DFT results

## S1 Te1 W1, neutral point defect Te(W) (12-fold site) in a sheet, 36-atom simulation cell
HISS+SOC results
calculated largest Eg near the Fermi energy: 0.660 eV

## Ca2LaFeO6 (R-3), neutral O vacancy, 40-atom cell
GGA-PBEsol results
remark: not the ground state
net spin magnetisation per cell: 12 μ_B
largest on-site spin moment: 2.881 μ_B